Computed values

CuAu-ordered AlAs2Ga, (112) facet
functional: the study of adsorption in HSE06+D4 (starting from r²SCAN+rVV10's structures)
adsorption energy of S by HSE06+D4: -0.17 eV

trigonal strontium digermanide, (11-20) facet
functional: the study of adsorption in HSE06+D4 (starting from r²SCAN's structures)
adsorption energy of S by HSE06+D4: -1.51 eV

Cu31Ag9 (P1), (001) surface
functional: the study of adsorption in HSE06+D4 (starting from r²SCAN's structures)
adsorption energy of S by HSE06+D4: -1.50 eV

beta-Cu3Ti, (021) facet
functional: the study of adsorption in HSE06+D4 (starting from r²SCAN's structures)
adsorption energy of S by HSE06+D4: -2.98 eV